Formula  Symmetry  Method  Remark  Formation energy [eV/atom]  measured
CoCu$_2$Ni$_2$  I4mm  hybrid DFT (HSE06)  doubtful: it includes the strain energy of another functional's geometry  0.08  -
NbPt  Pm$\bar{3}$m  vdW-DF-cx  doubtful: it includes the strain energy of another functional's geometry  -0.28  -
ReCoO4  Cmmm, no. 65  DFT-LDA  -  -1.78  -
Cu3InSb2  Cmcm  MS-B86bl  doubtful: it includes the strain energy of another functional's geometry  -0.03  -
LaPbBi$_2$  P4/mmm  DFT (PBEsol)  -  -0.58  -
Cd$_2$Hf$_7$O$_{16}$  R$\bar{3}$  SOGGA  doubtful: it includes the strain energy of another functional's geometry  -3.15  -
MgSn$_4$N$_5$  Immm  r²SCAN+SOC  doubtful: it includes the strain energy of another functional's geometry  0.26  -
FePtF$_6$  R$\bar{3}$  DFT (r2SCAN)  -  -1.93  -
Ta$_8$Ru$_3$In  P4/mmm  MACE-MPA-0 (machine-learned potential)  -  -0.15  -
Sn$_3$S$_5$Te  P3m1  HSE06+D3(BJ)  doubtful: it includes the strain energy of another functional's geometry  -0.47  -
Sc$_2$HfN$_3$  P$\bar{3}$m1  RPA@r²SCAN  -  -2.03  -
Co$_4$PtAl$_5$  P4/mmm  SevenNet-l3i5 (machine-learned potential)  -  -0.71  -
LiSbS$_2$  Pnma  rev-vdW-DF2  -  -0.81  -
Sc$_2$MnCuGa$_4$  Amm2  WC  doubtful: it includes the strain energy of another functional's geometry  -0.45  -
Ag$_2$AuCu$_5$  Immm  DFT (PBEsol)  -  0.04  -
TiMoHf2O8  C222, no. 21  optPBE-vdW  -  -3.15  -
Cd2Mg2SeTe3  P3m1  DFT (PBEsol)  -  -0.66  -
strontium chromate  Pnma  DFT (r2SCAN)  -  -2.47  SrCrO4 (monoclinic, P21/c): formation enthalpy -1435 kJ/mol
VFe$_5$Al$_4$  P4/mmm  DFT (r2SCAN)  -  -0.16  -
TaRh  Pmma  SCAN  doubtful: it includes the strain energy of another functional's geometry  -0.54  -
TlBr$_2$I  P6$_3$/mmc  SevenNet-l3i5 (machine-learned potential)  -  -0.59  -
Sn6Se5Te  P-3m1  rMS-RPBEl  doubtful: it includes the strain energy of another functional's geometry  -0.32  -
Cd$_4$LaZn  Pmma  DFT (PBEsol)  -  -0.24  -
La$_4$AsP$_2$Se  P2/m  MACE-MPA-0 (machine-learned potential)  -  -1.75  -